MnGa2Al6 (space group P-62c) / HISS (remark: doubtful: it includes the strain energy of another functional's geometry) / energy relative to the P-62m order with 0% unlike pairs: 112.6 meV/atom